[G0W0 with spin-orbit coupling] LuMg2N4Ta (space group C2, monoclinic): calculated energy gap = 1.50 eV
[r2SCAN+U] Fe2MnO6Tc (space group R3, rhombohedral): E_f = -1.79 eV/atom
[r2SCAN+rVV10] CsNaS3 (space group Cmc21): E_f = -0.89 eV/atom
[DFT (r2SCAN)] CuF6Rb (space group R-3m, rhombohedral): volume per atom = 15.1 A^3/atom
[r2SCAN+U] vanadium(IV) oxide (VO2) (space group P21/c, monoclinic): ρ_calc = 4.16 g/cm^3, formation energy ΔEcp relative to the most competing phases = 17 meV per atom [expt.: density = 4.65 g/cm³]
[DFT-PBE] CaAlBO4 (space group I-4): ρ_calc = 2.82 g/cm^3, cohesive energy per atom = 6.29 eV/atom
[r2SCAN+rVV10] AgCs2NbS4 (space group Fddd, orthorhombic): first-step gravimetric O2 capacity = 7.4 %
[DFT (r2SCAN)] H6MgSc4 (space group I4/mmm, tetragonal): mass of H2 liberated in step 1 per unit mass of starting material = 1.92 %
[PBEsol+DMFT at 600 K] lithium cobalt orthosilicate (Li2CoSiO4) (space group I-42m, tetragonal), double counting: following, kelvin: 600: minimum of the magnetic-ion character at the VBM and at the CBM (DMFT, 0 if gapless or if the gap is set by a wide band) = 86 %, average long-lived magnetic moment of the Co atoms from DMFT = 2.9 Bohr magnetons
[DFT (r2SCAN)] CaH4MgNi (space group P213, cubic): total magnetic moment per atom = 0.00 μB/atom
[DFT (r2SCAN)] COs3Ta5 (space group P63/mcm, hexagonal): E_f = -0.34 eV/atom
[DFT (r2SCAN)] K2NiP2 (space group Cmcm, orthorhombic): total magnetic moment per atom = 0.13 μB/atom